Simulation summary

| Formula | Space group | Case | Theory | Remark | Substitution energy [eV] |
|---|---|---|---|---|---|
| Sn5Ge5Si2 | Pm | C substituting for Ge (CGe) (next to 2 Ge and 2 Sn), 1 in 10 | PET-OMAD-S (machine-learned potential) | - | 2.85 |
| PdSn4 | C2/m | Pb substituting for Sn (site 3 of 3), 1 in 24 | DFT (LDA) | doubtful: it includes the strain energy of another functional's geometry | 0.23 |
| PtPd5Ag4 | P4/mmm | Ni substituting for Pd (NiPd) (site 1 of 3), 1 in 20 | DFT-PBEsol | - | 0.71 |
| LaPdGa | P31m | Al substituting for Ga (AlGa), 1 in 9 | PET-OMAD-S (machine-learned potential) | - | 0.10 |
| Ti2GaC MAX phase | P63/mmc | Br substituting for C, 1 in 8 | DFT-PBEsol | doubtful | 3.33 |
| Ca8As5S | I-4 | Sn substituting for As (SnAs) (site 2 of 2), 1 in 10 | SOGGA11 | - | 1.13 |
| Hg4Zn3Se2Te5 | Cm | Ga substituting for Hg (GaHg) (site 3 of 4), 1 in 12 | PET-OMat-S (machine-learned potential) | - | -0.52 |
| Ta2W3Mo4 | P-3m1 | Fe substituting for Mo (FeMo) (next to 1 Mo, 3 Ta and 4 W), 1 in 16 | DFT-PBEsol | - | 0.94 |